Calculated properties

ScAlPAs (space group R3m), +1% biaxial strain in the (11-20) plane / HSE06 / computed bandgap 1.5 eV
monoclinic ZrSeTe (space group C2/m), uniaxial [100] strain of -1.6% / HSE06 (remark: doubtful) / computed smallest valence-to-conduction band gap at the same k-point 0.468 eV
YPtAuAg (space group F222) / HSE06 / computed bandgap 0.0 eV
trigonal IrOCl (space group P3m1) / DD-PBE0 / computed bandgap 1.9 eV
tetragonal Ga2AlP2Sb (space group I-4m2), external pressure of 1.5 GPa / HSE06 / computed bandgap 1.3 eV
monoclinic K2GeBr4 (space group C2/m), keeping the K2SnBr4 lattice / G0W0+BSE / binding energy Eb of the lowest-energy direct exciton 0.679 eV / RI at 589 nm (incl. excitons) 2.064
CaYPt2 (space group P4/mmm) / RPA@r²SCAN / formation energy per atom -1.1 eV/atom
Ba3SrPb2S8 (space group C2) / r2SCAN / me* 0.77 m_e
monoclinic La3BiS3 (space group C2/m) / r2SCAN / me* 0.49 m_e
tetragonal Ti4AuIn3 (space group P4/mmm) / SevenNet-l3i5 (machine-learned potential) / lowest ω_opt(Γ) (< 0 if imaginary) 43.49 cm-1
monoclinic Ca4Sn2SeS7 (space group Pm) / PBEsol / me* 0.31 m_e
rhombohedral Sc2CS (space group R3m), biaxial ε∥ = +1%, (0001) plane / SevenNet-0 (machine-learned potential) / lowest ω_opt(Γ) (< 0 if imaginary) 173.9 cm-1
tetragonal Al4PAs2Sb (space group I-4), keeping the Ga4PAs2Sb lattice / r2SCAN / mean nearest-neighbor separation 2.441 Å / avg. NN distance at the Al site (4 neighbors) 2.483 Å
tetragonal RuWO4 (space group I4_1md) / SG4 (remark: doubtful: the cell and its end members may not have kept one structure) / ΔE_mix vs. P42/mnm RuO2 and P42/mnm WO2 -130.1 meV/atom
trigonal TiNb2RuN4 (space group P-3m1) / LDA / mean density of states in a window of roughly ±0.2 eV centred on EF 0.629 states/eV per atom
tetragonal Zr4HfRu (space group P4/mmm) / PBEsol / basal-plane ρλ 7.678 10⁻¹⁶ Ω m² / ρλ along the c-axis 31.81 10⁻¹⁶ Ω m² / isotropic Poisson ratio (VRH) 0.307 / longitudinal sound speed in the polycrystalline material 4.648 km/s / polycrystalline shear wave velocity 2.453 km/s / Debye temperature from elastic constants 299.5 K